Simulation summary

- gaseous TeO2, name: tellurium dioxide: r2SCAN-D4//ωB97X-D3(BJ) (remark: not checked against measurements) VIE 10.84 eV, adiabatic ionization energy 10.65 eV, EA_v 1.99 eV, VDE (anion) 2.24 eV